With r2SCAN meta-GGA, we obtain for an O atom (bonded to 2 In and 2 Zn; 3.94 Å from the defect) (the lower in shift of 2 such) at an O vacancy holding two H (charge +2; as one H on metal and a hydroxyl; the missing O was bonded to 2 In and 2 Zn; nearest metals In at 2.1 Å, Zn at 2.1 Å, Zn at 2.4 Å, In at 2.8 Å and Zn at 3.0 Å) in amorphous In-Zn-O with In:Zn = 1:2 (remark: not checked against measurements; a learned potential made the glass; without the cell's charged background, about 0.2 eV higher per unit of positive charge; with the core hole its sign may differ) an initial-state O 1s binding-energy shift (relative to its element's mean in the defect-free film) of -0.26 eV and an initial-state O 1s binding-energy shift (relative to the same atom without the defect) of 0.12 eV. With LC-ωPBE-D3(BJ)/SMD//B3LYP-D4 with no outer waters, we obtain for the aqueous conversion of [Cd(CH2N5)(OH)(H2O)4] (distorted octahedral, singlet, ligand bound by 1 ring N) to [Cd(CH2N5)(OH)(H2O)3] (trigonal bipyramidal, singlet, ligand bound by 1 ring N) (balanced by liquid water; ligand, in any protonation state: 5-aminotetrazolate) (remark: not checked against measurements) a standard Gibbs energy change at 25 °C of -5.3 kJ/mol. Calculations on m-phase ZrO2 (P21/c) containing magnesium at 6.25% and niobium at 12.5% of all cations (relaxed lattice parameters and positions (zero stress), one Zr26Nb4Mg2O64 SQS, no configurational averaging) with r2SCAN meta-GGA (remark: not checked against measurements) yield a shortest edge of the pseudocubic cell of 5.119 Å, a middle edge of the pseudocubic cell of 5.196 Å and a longest edge of the pseudocubic cell of 5.305 Å. With rev-vdW-DF2, we obtain for the reaction RhH(CO)4* → RhH(CO)3* + CO* on Rh(111) precovered with 9.9 H per nm² (1.01 nm² cell) a Rh-C distance in the transition state (breaking bond) of 2.35 Å, a magnitude of the transition state's imaginary frequency (rigid slab) of 54 cm-1, a net Bader charge on the adsorbate in the transition state of -0.37 e and a zero-point correction to the forward barrier of 0.00 eV. Calculations on single Sn adatom on a freestanding 1T-PtSe2 monolayer with r2SCAN+rVV10 yield a most stable charge with Fermi level in mid gap of 0.00 e. With PBEsol ΔSCF on r2SCAN+rVV10 geometries, we obtain for a surface Hf atom (bonded to 6 O, and to O of the adsorbate; 1.6 Å below the adsorbate-free surface's top heavy atom) beside reacted CO2 (turned into CH2NO2 (with NH2 from the slab, on Hf)) on aminated (001) surface of monoclinic HfO2 with 3.8 bridging NH2 and 3.8 bridging OH groups per nm² (surface coverage 0.95 nm⁻²) (remark: its lab check passed, but had no case like this; the surface is metastable, as it has a lower form; other products may be lower; less sure for a transition metal in a compound) a core-level Hf 4f7/2 binding-energy shift (relative to the substrate's own line) of 0.27 eV. Calculations on an isolated slab with 3 metal-atom layers built from bulk P42/nmc Hf0.5Zr0.5O2 in the (101) orientation (Miller indices for a 3.6 × 3.6 × 5.2 Å cell, alternating Hf and Zr planes, relaxed in-plane lattice, areas of the as-cut cell, unpassivated) with r2SCAN+rVV10 (remark: not checked against measurements) yield a spacing between cation layers 1 and 2 (counted from the face with the higher vacuum level) of 3.196 Å and a spacing between cation layers 2 and 3 (counted from the face with the higher vacuum level) of 3.202 Å. With r2SCAN on HSE06 geometries, we obtain for Au on Si's site in 4H-SiC [P63mc] (4H polytype, charge -2, spin 1/2, on the hexagonal site of Si, about Cs symmetry, nucleus: Au with 4 C at 2.14 to 2.17 Å, part of the defect and with the most spin) a net spin on the atom (in its Voronoi cell) of 0.239 electrons. Calculations on the reaction Al(N(CH3)2)3* → Al(N(CH3)2)2* + N(CH3)2* on Al-terminated θ-CuAl2(001) precovered with 3.3 (Cp) per nm² (A = 1.83 nm²) with rev-vdW-DF2 (remark: this method missed its lab check on clean surfaces' barriers; the surface itself rearranges; the layer rearranges into a higher form than its reference, and a lower one may exist; the search may have missed a lower arrangement of the layer) yield an activation barrier from the adsorbed reactant of 1.62 eV and an energy of the transition state relative to the gas-phase reactant of 0.72 eV. Calculations on the etch step *RuOCl + *Cl → RuOCl2(g) (the Ru is an adatom, and takes Cl from the terrace) on Ru(10-10) with 6.5×10¹⁴ Cl/cm² on its terrace (cell area 0.92 nm²) with r2SCAN+rVV10 (remark: not checked against measurements; r2SCAN+rVV10's magnetism here may be an artefact; the open-shell product is less sure; the saddle may be that of another motion) yield an overall barrier (largest rise from any state to a later one, desorption included) of 5.67 eV. Calculations on the F_O defect in a-Ga-Zn-O (Ga/Zn = 2/1) (site: O, original bonds: O–Ga 1.82 Å, O–Ga 1.84 Å, O–Zn 1.95 Å) with HSE06 (relaxed in HSE06) (remark: a learned potential made the glass; not checked against measurements; one site in one model; a lower form exists; includes a lasting rearrangement of the glass) yield a Fermi level, counted upwards from the conduction band minimum, at which the ion takes two electrons and parts into a neutral O vacancy and a distant ion (charge +1) of -0.25 eV. With LAK on r2SCAN geometries, we obtain for an O atom (bonded to 3 Ga; 3.11 Å from the defect) at an O vacancy holding one H (charge -1; as H on metal; the missing O was bonded to 1 In and 2 Ga; nearest metals Ga at 1.3 Å, Ga at 2.0 Å, In at 2.2 Å, Ga at 3.5 Å and Ga at 3.6 Å) in amorphous In-Ga-O with In:Ga = 1:5 (remark: such values missed their lab check; a learned potential made the glass; metals trap two of the electrons, and in HSE06 such forms are almost never as stable as charge +1) a quadrupole coupling C_Q of ¹⁷O of 5.06 MHz. With HSE06 on r2SCAN geometries, we obtain for an O atom (bonded to 2 In, 1 Ga and 1 Zn; 3.01 Å from the defect) at interstitial H (charge +1; as a hydroxyl; nearest metals Ga at 2.5 Å, In at 2.6 Å, In at 2.8 Å, In at 2.8 Å and In at 3.1 Å) in amorphous 2:3:1 indium-gallium-zinc oxide (remark: such values missed their lab check; a learned potential made the glass) a quadrupole coupling C_Q of ¹⁷O of 3.05 MHz. Calculations on MoO2Br2(a) → MoO2Br(a) + Br(a) on the Mo(321) surface with a preadsorbed boron density of 16.2 atoms/nm² (A = 1.11 nm²) with harmonic transition-state theory on optB88-vdW//rev-vdW-DF2 (remark: the same calculation in rev-vdW-DF2 missed its lab check on clean surfaces' barriers; it may split as it lands; the search may have missed a lower arrangement of the layer; may be too fast, as any rise to the separated fragments isn't counted) yield a log10 of the forward rate constant in s⁻¹ (200 °C) of 8.8, a log10 of the forward rate constant in s⁻¹ (300 °C) of 9.4 and a log10 of the forward rate constant in s⁻¹ (400 °C) of 9.9. With RPBE//rev-vdW-DF2, we obtain for the reaction Mo((CH3)3CN)2(N(CH3)2)2* → Mo((CH3)3CN)2(CH3NCH2)(N(CH3)2)* + H* on Si-terminated tetragonal MoSi2(112) precovered with 4.8 Cl per nm² (A = 1.65 nm²) (remark: the surface itself rearranges; the layer rearranges into a higher form than its reference, and a lower one may exist; it binds differently on the clean surface) an energy of the transition state less that on the clean surface, both relative to the gas of 3.60 eV. With HSE06 hybrid DFT, we obtain for interstitial W in wurtzite GaN [P63mc] (charge +2, spin 1, about Cs symmetry, nucleus: Ga with 4 N at 1.90 to 2.00 Å, 2.84 Å from the atom with the most spin, mean of 2 alike) (remark: the isotropic part lacks core polarization) a principal ⁶⁹Ga hyperfine value (smallest in size) of 27.7 MHz, a principal ⁶⁹Ga hyperfine value (middle in size) of 28.1 MHz and a principal ⁶⁹Ga hyperfine value (largest in size) of 33.7 MHz.